r²SCAN predicts that interstitial C near the interface of SiO2 on 4H-SiC(1-100) (1.2 Å into the amorphous SiO2 from interface 2, bonded to 1 C + 3 Si at charge +2, bonded to 4 Si at charge -2) (remark: one site in one model; includes a wider rearrangement of the stack; the defect moves or rebonds away from this site; not converged with the cell's size; the same calculation in HSE06 missed its lab check) has a transition level above valence band of 4H-SiC (+1/0) of 0.87 eV and a transition level above valence band of 4H-SiC (0/-1) of 1.31 eV.

HISS gives the C interstitial near the Al2O3/4H-SiC(0001) interface (0.7 Å into the amorphous Al2O3 from interface 1, the Si face, (0001), of 4H-SiC against Al2O3, bonded to 1 C + 3 Si at charge +2, bonded to 4 Si at charge -2) (remark: one site in one model; a metastable level in HSE06; includes a wider rearrangement of the stack; the defect moves or rebonds away from this site; its depth differs with its charge; the same calculation in HSE06 missed its lab check) a transition level above valence band of 4H-SiC (+1/0) of 1.34 eV.